Simulation summary

diamond cubic Si, vanadium on a lattice site, charge 0, spin 1/2, about D2d symmetry, nucleus: V with 4 Si at 2.45 to 2.46 Å, part of the defect and with the most spin by HSE06 (remark: the ground state is unsure; sensitive to the k-mesh) → Voronoi atomic spin population ρ 1.682 electrons, atomic s spin population ρs (PAW sphere) 0.020 electrons, local p-channel spin population (PAW-sphere projection) -0.021 electrons, d-orbital spin population in the atom's PAW sphere 1.574 electrons
zinc-blende GaAs (F-43m), vacancy of As, charge 0, spin 1/2, about Cs symmetry, nucleus: Ga with 3 As at 2.50 to 2.63 Å and 1 Ga at 2.90 Å, 3.59 Å from the atom with the most spin, mean of 2 alike by r2SCAN on HSE06 geometries (remark: this charge is never the stable one) → Voronoi atomic spin population ρ 0.042 electrons
InGaZnO4 (P2/m), Al on Zn's site next to interstitial O, Ga and Zn ordered in rows, charge 0, spin 1/2, about C1 symmetry, nucleus: O with 1 Al at 1.82 Å, 1 Ga at 1.82 Å, 1 O at 2.05 Å and 1 Zn at 2.24 Å, part of the defect, 2.05 Å from the atom with the most spin by r2SCAN on HSE06 geometries (remark: this charge is never the stable one) → Voronoi atomic spin population ρ 0.420 electrons
3C-SiC, Si interstitial, 3C polytype, charge +1, spin 1/2, about Cs symmetry, nucleus: Si with 3 C at 1.75 to 1.95 Å and 4 Si at 2.14 to 2.48 Å, part of the defect and with the most spin by PBEsol on HSE06 geometries (remark: this charge is never the stable one; the state is in doubt) → Voronoi atomic spin population ρ 0.266 electrons
monoclinic HfO2 (P21/c), Mo on Hf's site, charge -2, spin 1, about C1 symmetry, nucleus: Hf with 7 O at 2.03 to 2.25 Å, 3.16 Å from the atom with the most spin by r2SCAN on HSE06 geometries (remark: this charge is never the stable one) → Voronoi atomic spin population ρ -0.007 electrons
quartz (SiO₂) (P3₂21, No. 154), complex formed by As substituting for Si and an O interstitial, charge 0, spin 1/2, about C1 symmetry, nucleus: Si with 4 O at 1.61 to 1.62 Å, 3.02 Å from the atom with the most spin by r2SCAN on HSE06 geometries → Voronoi atomic spin population ρ 0.000 electrons
3C-GaP, Ga monovacancy, charge -2, spin 1/2, about C3v symmetry, nucleus: Ga with 4 P at 2.32 to 2.39 Å, 4.48 Å from the atom with the most spin, mean of 6 alike by DD-PBE0 on HSE06 geometries → Voronoi atomic spin population ρ 0.000 electrons
zircon-type HfSiO₄, Al substituting for Si, charge 0, spin 1/2, about Cs symmetry, nucleus: Si with 4 O at 1.62 to 1.64 Å, 3.95 Å from the atom with the most spin by HSE06 (remark: a lower, rearranged state exists) → Voronoi atomic spin population ρ 0.000 electrons
diamond (C), F on a lattice site, charge -1, spin 1, about C3v symmetry, nucleus: C with 4 C at 1.46 to 1.55 Å, 1.46 Å from the atom with the most spin, mean of 3 alike by r2SCAN on HSE06 geometries → Voronoi atomic spin population ρ -0.008 electrons
alpha-Al₂O₃, complex formed by C substituting for Al and an Al monovacancy, charge +3, spin 5/2, about C1 symmetry, nucleus: C with 3 O at 1.28 to 1.29 Å, part of the defect, 6.48 Å from the atom with the most spin by r2SCAN on HSE06 geometries → Voronoi atomic spin population ρ -0.001 electrons
zinc-blende Si₀.₅Ge₀.₅ (F4̄3m, No. 216), Ge monovacancy, an ordered alloy, charge -3, spin 1/2, about C2v symmetry, nucleus: Si with 3 Ge at 2.44 to 2.46 Å, 3.1 Å from the atom with the most spin, mean of 2 alike by HSE06 (remark: a lower, rearranged state exists; the state is in doubt) → Voronoi atomic spin population ρ 0.013 electrons, atomic s spin population ρs (PAW sphere) -0.003 electrons, local p-channel spin population (PAW-sphere projection) -0.004 electrons, d-orbital spin population in the atom's PAW sphere 0.003 electrons
beta-Si3N4 (P63/m), Ge on Si's site, charge -1, spin 1/2, about Cs symmetry, nucleus: Si with 4 N at 1.71 to 1.74 Å, 5.88 Å from the atom with the most spin, mean of 2 alike by r2SCAN on HSE06 geometries (remark: this charge is never the stable one) → Voronoi atomic spin population ρ 0.006 electrons
zinc-blende InP (F4̄3m, No. 216), P monovacancy, charge 0, spin 1/2, about D2d symmetry, nucleus: P with 4 In at 2.56 Å, 6.54 Å from the atom with the most spin, mean of 8 alike by DD-PBE0 on HSE06 geometries (remark: this charge is never the stable one; a mean over unlike nuclei or directions) → Voronoi atomic spin population ρ 0.008 electrons
β-Ga₂O₃ (C2/m, No. 12), complex formed by F substituting for O and a Ga monovacancy, charge 0, spin 1, on the Ga site with 4 O at a mean 1.84 Å and the O site with 3 Ga at a mean 1.91 Å, about C1 symmetry, nucleus: O with 3 Ga at 1.86 to 2.01 Å, 4.91 Å from the atom with the most spin by r2SCAN on HSE06 geometries → Voronoi atomic spin population ρ 0.473 electrons
hexagonal La₂O₃, O interstitial, charge +1, spin 1/2, about Ci symmetry, nucleus: La with 7 O at 2.29 to 2.73 Å, 2.58 Å from the atom with the most spin, mean of 2 alike by PBEsol on HSE06 geometries (remark: this charge is never the stable one) → Voronoi atomic spin population ρ -0.001 electrons
wurtzite GaN (P6₃mc, No. 186), N antisite on the Ga site, charge +3, spin 1/2, about Cs symmetry, nucleus: Ga with 4 N at 1.94 to 1.96 Å, 4.73 Å from the atom with the most spin, mean of 2 alike by r2SCAN on HSE06 geometries → Voronoi atomic spin population ρ 0.003 electrons
cubic Y₂O₃, F substituting for O, charge 0, spin 1/2, about C1 symmetry, nucleus: Y with 6 O at 2.28 to 2.34 Å, 3.71 Å from the atom with the most spin by PBEsol on HSE06 geometries (remark: this charge is never the stable one) → Voronoi atomic spin population ρ 0.114 electrons
w-AlN, complex formed by an Al monovacancy and H in an interstitial position, charge +1, spin 3/2, about Cs symmetry, nucleus: Al with 4 N at 1.87 to 1.88 Å, 1.88 Å from the atom with the most spin, mean of 2 alike, the higher in isotropic coupling's size of 2 such by PBEsol on HSE06 geometries (remark: a state with opposed spins is lower; the ground state is unsure) → Voronoi atomic spin population ρ 0.002 electrons